DFT results

compound	space group	system	theory	ionization potential [eV]
rock-salt lead selenide	-	(001) surface plane, film 9.2 angstroms in thickness	DFT-PBEsol	4.5
GaAlN2	Pmn21	(100) surface plane, film 6.3 angstroms in thickness	DFT-PBE	5.8